DFT results

Q: What does HSE06 give for Rh(i) in gallium(III) nitride (charge 0, spin 1/2, about C1 symmetry, nucleus: Rh with 3 N at 1.92 to 2.29 Å and 5 Ga at 2.21 to 2.62 Å, part of the defect and with the most spin) (remark: transition-metal guests' couplings missed their lab check; the orbital term is left out, and may be large)?
A: The principal ¹⁰³Rh hyperfine value (smallest in size) is 16.2 MHz, the principal ¹⁰³Rh hyperfine value (middle in size) is 21.9 MHz, the principal ¹⁰³Rh hyperfine value (largest in size) is 78.5 MHz and the core-polarization part of the isotropic ¹⁰³Rh hyperfine coupling is 11.5 MHz.